DFT results

Sn3Cd3Zn2O8 (P4mm)
functional: r²SCAN+rVV10
density of states within about 0.4 eV of the Fermi level: 0.156 states/eV per atom

Hf2Zr3TiN6 (Cm), +0.5% biaxial strain in the (001) plane
functional: DFT-PBEsol
density of states within about 0.4 eV of the Fermi level: 0.352 states/eV per atom
energy relative to the unstrained cell: 0.905 meV/atom
mean in-plane stress, positive in tension: 2.752 GPa

Cd13Na (Fm-3c)
functional: DFT-PBEsol
remark: doubtful
density of states within about 0.4 eV of the Fermi level: 0.227 states/eV per atom

Ir3PdGeSi (Pmma), in the unit cell of PdNi3GeSi
functional: DFT-PBE
density of states within about 0.4 eV of the Fermi level: 0.534 states/eV per atom

TaW3Se4Te4 (Pmm2)
functional: optB88-vdW
density of states within about 0.4 eV of the Fermi level: 0.253 states/eV per atom

MnMoN2 (P-6m2), +2% biaxial strain in the (11-20) plane
functional: DFT-r2SCAN
density of states within about 0.4 eV of the Fermi level: 0.432 states/eV per atom
largest spin moment on one atom: 2.837 μB

Ga3In2YSc3Sb9 (P31m)
functional: vdW-DF
density of states within about 0.4 eV of the Fermi level: 0.533 states/eV per atom

CrN (I4/mmm), +1% biaxial strain in the (001) plane
functional: SCAN
remark: doubtful
density of states within about 0.4 eV of the Fermi level: 0.061 states/eV per atom

ReW3S8 (Pmm2), under uniaxial strain of +2.4% in the [001] direction
functional: GFN1-xTB (tight binding)
remark: doubtful: it relaxed to a cell whose proportions differ from the given one's by over 8%
density of states within about 0.4 eV of the Fermi level: 0.215 states/eV per atom
energy relative to the unstrained cell: 3.916 meV/atom
uniaxial stress, positive in tension: 3.024 GPa

NiPd2Pt5Si8 (Pm), under uniaxial strain of -1.2% in the [010] direction
functional: DFT-PBEsol
density of states within about 0.4 eV of the Fermi level: 0.283 states/eV per atom

WTi2SiO8 (Pm), on the lattice of WHf2SiO8
functional: WC
density of states within about 0.4 eV of the Fermi level: 0.433 states/eV per atom

cubic scandium dodecaboride
functional: DFT-PBEsol
density of states within about 0.4 eV of the Fermi level: 0.080 states/eV per atom

Mo3NbSe8 (Pmm2), under uniaxial strain of +3% in the [001] direction
functional: PW91
remark: doubtful
density of states within about 0.4 eV of the Fermi level: 0.268 states/eV per atom

VMnAlC (P3m1), P3m1 order with 33% unlike pairs
functional: DFT-PBEsol
density of states within about 0.4 eV of the Fermi level: 0.743 states/eV per atom
spin polarisation near the Fermi level: 9.12 %
largest spin moment on one atom: 1.487 μB

Ga3Al3N4Sb2 (P3m1)
functional: DFT (LDA)
density of states within about 0.4 eV of the Fermi level: 0.184 states/eV per atom

Pd2PSb2I (P21)
functional: WC
density of states within about 0.4 eV of the Fermi level: 0.411 states/eV per atom

NbTaAl10 (R-3)
functional: TPSS
density of states within about 0.4 eV of the Fermi level: 0.306 states/eV per atom

Sn6Cu2Pd3Co (P-3m1), under uniaxial strain of -2% in the [0001] direction
functional: DFT-r2SCAN
remark: doubtful: the average over energy may be far from the value at the Fermi level itself, and can even change the other way
density of states within about 0.4 eV of the Fermi level: 0.478 states/eV per atom

HgAgBrI (P3m1), at 3 GPa
functional: PBE+D3(BJ)
remark: doubtful
density of states within about 0.4 eV of the Fermi level: 0.510 states/eV per atom

NiRhCo2P2 (P-62m)
functional: DFT (LDA)
remark: doubtful
density of states within about 0.4 eV of the Fermi level: 0.844 states/eV per atom
spin polarisation near the Fermi level: -7.94 %

ZnRu2La (P6_3/mmc)
functional: WC
density of states within about 0.4 eV of the Fermi level: 1.076 states/eV per atom

Ti2NbHf3N6 (C2/m)
functional: DFT-PBEsol
density of states within about 0.4 eV of the Fermi level: 0.411 states/eV per atom

TaNbW2S4Se4 (P-6m2), -1.6% biaxial strain in the (0001) plane
functional: WC
density of states within about 0.4 eV of the Fermi level: 0.389 states/eV per atom

NbSiC2 (P3m1)
functional: DFT-PBE
density of states within about 0.4 eV of the Fermi level: 0.324 states/eV per atom

Ni12Mo2NbTa (Pmm2), -0.75% (001) biaxial strain
functional: DFT (LDA)
density of states within about 0.4 eV of the Fermi level: 0.670 states/eV per atom
energy relative to the unstrained cell: 1.896 meV/atom
mean in-plane stress, positive in tension: -3.425 GPa

In5CdLi6 (P3m1)
functional: DFT-PBE
remark: doubtful
density of states within about 0.4 eV of the Fermi level: 0.147 states/eV per atom

Ge4TeS3Se4 (P3m1)
functional: DFT (LDA)
density of states within about 0.4 eV of the Fermi level: 0.296 states/eV per atom

Ge3As4 (P6_3/m)
functional: DFT-PBEsol
density of states within about 0.4 eV of the Fermi level: 0.287 states/eV per atom

Al6Nb3Hf3C10 (P3m1), under 10 GPa
functional: DFT-PBE
density of states within about 0.4 eV of the Fermi level: 0.209 states/eV per atom

Ni8CoFe3 (P2/m)
functional: DFT-r2SCAN
density of states within about 0.4 eV of the Fermi level: 0.524 states/eV per atom
spin polarisation near the Fermi level: -47.67 %
largest spin moment on one atom: 3.091 μB

MoCrN2 (Cm)
functional: DFT (LDA)
remark: doubtful: the cells may differ in a second way, such as a distortion that only some of them made, so their differences needn't come from the stated change
density of states within about 0.4 eV of the Fermi level: 0.538 states/eV per atom

VNbIr2O8 (Pmmm)
functional: DFT-PBE
density of states within about 0.4 eV of the Fermi level: 0.425 states/eV per atom
spin polarisation near the Fermi level: 28.26 %
largest spin moment on one atom: 0.876 μB